Calculated properties

ZrO2 in space group Pca2₁ (No. 29) ((001) epitaxial film, in-plane biaxial strain +2%) was studied in r²SCAN+rVV10, where its mean atomic charge of Zr from Bader analysis equals 2.69 e and its mean atomic charge of O from Bader analysis equals -1.35 e.